| formula | symmetry | system | method | remark | result |
|---|---|---|---|---|---|
| alpha-quartz SiO₂ | P3₂21 | bromine incorporated on the oxygen sublattice, charge +1, atom: Si with 3 O at 1.58 to 1.59 Å and 1 Br at 2.30 Å, 2.3 Å from the defect | r2SCAN ΔSCF | such values missed their lab check; the frozen core may make Si's shifts 10 to 20% too large | Si 2p core-level shift relative to the perfect crystal 1.40 eV; initial-state component of the silicon 2p XPS chemical shift, referenced to the defect-free host 1.75 eV; screening contribution to the Si 2p binding-energy shift with respect to the pristine crystal -0.35 eV |
| Ti at the (10-13)[1-210] symmetric tilt grain boundary in hcp Ru | - | one solute atom per 0.67 nm² | DFT-r2SCAN | only its sign was checked against measurements; the host has moments that may be an artifact | Rice-Wang embrittlement energy per solute atom, signed negative for embrittlers and positive for cohesion enhancers, solute at its lowest-energy site on either fracture surface -0.14 eV; segregation-induced change in ideal work of fracture per unit area, solute at its most stable site on either fracture surface -0.03 J m-2 |
| reaction HCl* + O* → OH* + Cl* on Rh(111) | - | - | harmonic transition-state theory on rev-vdW-DF2 | this method missed its lab check on barriers; no saddle, as the path falls straight to the products | log10 of the forward rate constant in s⁻¹ at 200 °C, per site at unit coverages 11.8; log10 of the forward rate constant in s⁻¹ at 300 °C, per site at unit coverages 11.6; log10 of the forward rate constant in s⁻¹ at 400 °C, per site at unit coverages 11.6; common logarithm of the rate constant of the back reaction in s⁻¹ per site, at 300 °C and unit coverages 3.1 |
| V_O near the a-HfO₂/a-InGaZnO₄ interface | - | layer: amorphous InGaZnO₄, distance from interface 2: 2.0 Å, bonded atoms: 2 Ga + 1 In + 1 Zn, Fermi level: VBM of a-InGaZnO₄, reference: O₂ molecules | DFT-HSE06 | one site in one model; a nearby site is lower; a lower state of another sort isn't counted; not converged with the cell's size; a lower structure may be missing; not checked against measurements | formation energy (q = +2) -1.89 eV |
| free pair of neutral fluorine and thallium atoms | - | lowest state found, impact parameter b = 0, vs. E_cm | scalar-relativistic CCSD(T) | not checked against measurements | internuclear separation at closest approach for E = 300 eV 0.740 Å; internuclear separation at closest approach for E = 1000 eV 0.521 Å; internuclear separation at closest approach for E = 3000 eV 0.3528 Å |
| Al-doped tetragonal (P42/nmc) HfO₂ with Al on 6.25% of cation sites and compensating vacancies on 1.56% of O sites | - | polar-phase (001) in-plane lattice, ε_∥ = -2%, this phase in its lowest-energy epitaxial orientation, single quasirandom Hf₃₀Al₂O₆₃ supercell | DFT (LDA) | not checked against measurements; the tetragonal cell is distorted, and is tetragonal only on average | shortest cell edge in the pseudocubic setting 4.859 Å; length of the middle pseudocubic axis 5.063 Å; longest pseudocubic lattice parameter 5.140 Å |
| free pair of neutral neon and aluminum atoms | - | putative electronic ground state | scalar-relativistic r2SCAN | - | E_HOMO at R = 0.9 Å -2.91 eV; E_HOMO at R = 1 Å -2.85 eV; E_HOMO at R = 1.1 Å -2.85 eV; E_HOMO at R = 1.2 Å -2.86 eV; E_HOMO at R = 1.3 Å -2.89 eV; E_HOMO at R = 1.4 Å -2.93 eV |
| gas-phase DI process e⁻ + AlCl₂(NSi₂H₆) → 2e⁻ + AlCl₂⁺ + NSi₂H₆ | - | - | PBE0-D3(BJ)//ωB97X-D3(BJ) | not checked against measurements | reaction threshold energy from thermochemistry at 0 K 12.52 eV |
| HfSiO4 | I41/amd | vacancy of Hf next to interstitial H, charge -1, C1 symmetry, local vibrational mode: the 2nd highest of 3 found about its light atoms, mainly a stretch of Si-O, in a phonon gap | DFT-r2SCAN | its lab check passed, but had no case like this; further local modes may be missing | harmonic frequency 769 cm^-1; harmonic wavenumber after ¹⁶O → ¹⁸O isotopic substitution of the defect's oxygen 743 cm^-1; ω_harm (²⁸Si → ³⁰Si at one Si 1.71 Å from defect O) 762 cm^-1 |
| Ge-doped rutile TiO₂ (3 Ge replacing Ti in 8 formula units) | - | one quasi-random cell, stress-free, space group C2/m, the ideal rutile cell's axes a ≤ b | DFT-PBEsol | the same calculation in r2SCAN+rVV10 missed its lab check; undoped rutile TiO2 comes out much too soft | polar soft-mode frequency ω_SM along a 121 cm^-1; soft phonon frequency for polarization along b 121 cm^-1; soft-mode frequency ω_s in the c direction 209 cm^-1; proportion of the ionic dielectric response along a arising from the soft phonon 0.26; relative contribution of the soft mode to the lattice dielectric constant along b 0.26; soft-mode fraction of the ionic dielectric tensor component ε_ion,cc 0.24 |
| O vacancy in amorphous In–Ga–Zn–O with a cation ratio In:Ga:Zn of 5:1:3 | - | sample #5 (168 atoms), Fermi level at the CBM, relative to ½O₂ | DFT-r2SCAN | a learned potential made the glass; not checked against measurements; corrected for the glass's own relaxation | formation energy at the most stable site in charge state 0 2.54 eV |
| diamond cubic Si | - | boron–vacancy pair (B_{Si}–V_{Si}), charge 0, spin 1/2, about Cs symmetry, nucleus: Si with 4 Si at 2.36 Å, 3.81 Å from the atom with the most spin | DFT-HSE06 | - | spin density integrated over the atom's Voronoi cell 0.035 electrons; integrated s spin density inside the atomic PAW sphere 0.003 electrons; p contribution to the site's PAW-sphere spin magnetisation 0.013 electrons; d-projected spin magnetization within the atom's PAW sphere 0.001 electrons |